Calculated properties

We ran PBEsol on WIr3 (Pm-3m) (remark: without LO-TO splitting) and found that its top optical phonon is 168 cm-1.

When MoP2 (C2/m) is calculated with PBEsol (remark: without LO-TO splitting), the top optical phonon is 478 cm-1.